r²SCAN with semicore states predicts that a Zn atom (bonded to 4 O at 1.93 to 2.10 Å) in amorphous 2:1:3 indium-gallium-zinc oxide (melt-quench model no. 2, without defects) (remark: such values missed their lab check; a learned potential made the glass; the sign means little, as η is near 1) has a quadrupole coupling C_Q of ⁶⁷Zn of -19.8 MHz.
harmonic transition-state theory on RPBE//rev-vdW-DF2 gives the Rh(CH2CHCH2)(CO)2* + H* → Rh(CO)2* + CH3CHCH2* step on the (111) surface of Rh (remark: DFT didn't follow the whole path) a log10 of the forward rate constant in s⁻¹ (200 °C, per site at unit coverages) of -2.9, a log10 of the forward rate constant in s⁻¹ (300 °C, per site at unit coverages) of -0.2, a log10 of the forward rate constant in s⁻¹ (400 °C, per site at unit coverages) of 1.7 and a log10 of the backward rate constant in s⁻¹ (300 °C, per site at unit coverages) of 4.1.
r²SCAN on r²SCAN+rVV10 geometries predicts that an N atom (bonded to 2 C and Hf, and to Hf of the surface; one of 2 alike) of intact adsorbed Hf(NEtMe)4 on bare m-HfO2(-111) surface (0.76 nm⁻² coverage) has a Bader charge of N (ground state) of -1.31 e, a Bader charge of N (with the core hole, counting its charge) of -1.21 e, an adsorbate's gain of Bader electrons with the core hole (which overstates the charge transfer) of 0.21 and a range of the initial-state N 1s shifts over the like atoms (highest less lowest) of 0.33 eV.
RPBE//rev-vdW-DF2 gives adsorbed BCl2 on Ru(0001) with preadsorbed B at 23.6 atoms/nm² (1.02 nm² surface supercell) (remark: the same calculation in rev-vdW-DF2 missed its lab check on clean surfaces; an adsorbed state may be short-lived; the layer has a lower arrangement that the search missed; the search may have missed a lower arrangement of the layer) a change in adsorption energy from the clean surface (positive if weaker) of 0.04 eV.
r²SCAN ΔSCF on r²SCAN+rVV10 geometries predicts that an O atom (in CHO2; bonded to C, and to Zn of the surface) of reacted HCOOH (split into CHO2 (on Zn) and H (on O)) on fluorinated wurtzite ZnO(10-10), with 11.9 F per nm² (0.75 nm⁻² coverage) (remark: not checked against measurements; the surface is metastable, as it has a lower form; other products may be lower) has a core-level O 1s binding-energy shift (relative to O bonded to C in gaseous HCOOH) of -0.11 eV, an initial-state part of the O 1s shift (relative to O bonded to C in gaseous HCOOH) of 1.78 eV and a final-state (screening) part of the O 1s shift (relative to O bonded to C in gaseous HCOOH) of -1.89 eV.
LAK + Boltzmann transport with a constant mean free path gives In4PbBi3 [I4/mcm] (r2SCAN structure) (remark: not checked against measurements; without dispersion, so weakly bound layers or chains may lie too far apart) a transverse orbital magnetoresistance Δρ/ρ (averaged over three axes, with field times mean free path at 100 T nm) of 8.9 %, a transverse orbital magnetoresistance Δρ/ρ (averaged over three axes, with field times mean free path at 1000 T nm) of 140 %, a longitudinal orbital magnetoresistance Δρ/ρ (averaged over three axes, with field times mean free path at 100 T nm) of 4.5 % and a longitudinal orbital magnetoresistance Δρ/ρ (averaged over three axes, with field times mean free path at 1000 T nm) of 49 %.
RPBE//r²SCAN+rVV10 predicts that the reaction Al* + F* + SiBr4(g) → AlBr* + SiFBr3(g) at the added Al atom (originally bonded to 5 F) on α-AlF3(01-12) with one added AlF3 unit (1.92 nm² cell) (remark: not checked against measurements) has a reaction energy of the ligand's uptake of -0.12 eV.
r²SCAN+rVV10//rev-vdW-DF2 gives the surface dissociation step Al(C2H5)3I* + * → Al(C2H5)3* + I* on Al/Sc-terminated Al3Sc(111) (remark: the same calculation in rev-vdW-DF2 missed its lab check) an activation barrier from the adsorbed reactant of 0.08 eV.
ωB97M-V/SMD//B3LYP-D4 gives the fifth transition state in the aqueous oxidation of the Ge-Si bond of Ge(SiH3)(OH)2-SiH3 (a cluster model of SiGe) by H2O2 with HF (3 further explicit waters, etchant at 1 mol/L, its parts already together, multistep oxidation; at this point: Ge-O forms and O-O breaks) an intrinsic atomic orbital charge on the central Ge of 0.48 e, an intrinsic atomic orbital charge on the leaving Si of 1.07 e and a Ge-O Wiberg bond order (forming bond) of 0.20.
transition-state theory with Eckart tunneling on PW6B95-D3(BJ)//ωB97X-D3(BJ) predicts that the gas-phase reaction Al(CH3)3 + Si(NH2)4 → Al(NHSi(NH2)3)(CH3)2 + CH4 (second reactant: a molecular model of an amino group; surface modeled: silicon nitride) (remark: not checked against measurements) has a log10 of the rate constant in cm³ molecule⁻¹ s⁻¹ (100 °C, high-pressure limit) of -16.3, a log10 of the rate constant in cm³ molecule⁻¹ s⁻¹ (200 °C, high-pressure limit) of -16.0, a log10 of the rate constant in cm³ molecule⁻¹ s⁻¹ (300 °C, high-pressure limit) of -15.7 and a log10 of the rate constant in cm³ molecule⁻¹ s⁻¹ (400 °C, high-pressure limit) of -15.5.
PBEsol ΔSCF on r²SCAN+rVV10 geometries gives a C atom (in C6H15O3Si; bonded to 3 H and C; 2.7 Å above the adsorbate-free surface's top heavy atom) of reacted Si(OEt)4 (split into C6H15O3Si (on Ir and O) and C2H5O (on Ir)) on p(2×2)-O/Ir(111) (0.25 ML, fcc hollow) (0.98 nm⁻² coverage) (remark: its lab check passed, but had no case like this; other products may be lower) a core-level C 1s binding energy (from the Fermi level, calibrated to one measured line) of 284.17 eV.
DFT-r2SCAN predicts that Al on C's site in 4H-SiC [P63mc] (in its lowest form at each charge) (remark: the same atoms are lower as another defect; the spin is unsure; not checked against measurements) has a lowest principal value of the elastic dipole (positive if it expands the crystal) (charge +1, Fermi level at the valence band top) of 21.8 eV, a middle principal value of the elastic dipole (positive if it expands the crystal) (charge +1, Fermi level at the valence band top) of 21.8 eV and a highest principal value of the elastic dipole (positive if it expands the crystal) (charge +1, Fermi level at the valence band top) of 29.9 eV.
r²SCAN+rVV10 with HSE06 band edges predicts that an As substitutional on Ge in alpha-GeSe (remark: this method missed its lab check on levels) has a zero phonon line (hole capture at charge -1) of 0.82 eV, a relaxation energy (hole capture at charge -1) of 0.66 eV, a mean phonon energy (hole capture at charge -1) of 6 meV, a lower bound on the Huang Rhys factor (hole capture at charge -1) of 112.2 and a classical barrier to nonradiative capture (hole capture at charge -1) of 0.01 eV.
DFT-r2SCAN predicts that wurtzite ZnO with Mg on 66.7% of the cation sites ((0001) film at +2% biaxial strain, one quasi-random Mg32Zn16O48 cell, lowest unconstrained path found for polarization reversal in 48 formula units) (remark: not checked against measurements; its saddle is one of uniform reversal) has a switching barrier of 40.0 meV per formula unit.
optB88-vdW//r²SCAN+rVV10 gives the reaction [C2H5S]* + Hf(NMe2)4 → NMe2* + [C2H5S]Hf(NMe2)3 (Hf(NMe2)4 = tetrakis(dimethylamido)hafnium) at a full inhibitor layer of ethanethiol (bound by EtSH → C2H5S* + ½ H2; 6.1 per nm²) on bare Cu(111) (1.48 nm² cell) (remark: not checked against measurements; a higher saddle may lie on the way; a surface atom is drawn up, over an unknown barrier; an inhibitor lifts off the surface, over an unknown barrier; from a constrained structure, not a true saddle; includes a rearrangement of the surface; the top may be a constrained point on the way into the layer) a transition-state energy (relative to the separated reactants) of 1.67 eV.
transition-state theory on optB88-vdW//r²SCAN+rVV10 predicts that the reaction O-H* + Ru(tmm)(CO)3 → O-Ru(CO)3(tmm·H)* (Ru(tmm)(CO)3 = tricarbonyl(trimethylenemethane)ruthenium) at a full inhibitor layer of benzotriazole (bound by benzotriazole + OH* → C6H4N3* + H2O; 2.1 per nm²) on OH-terminated amorphous SiO2 (4.1 OH nm⁻²) (in-plane cell area 1.45 nm², pressure of the gas 10 Pa) (remark: not checked against measurements; one patch of a glass that a learned potential made; the product can fall back, so it assumes a further step that takes 1 s; the slab has a lower form; with estimated vibrations) has a log10 of the net rate per site in s⁻¹, ignoring competing reactions (150 °C) of -7.4, a log10 of the net rate per site in s⁻¹, ignoring competing reactions (250 °C) of -6.8 and a log10 of the net rate per site in s⁻¹, ignoring competing reactions (350 °C) of -7.8.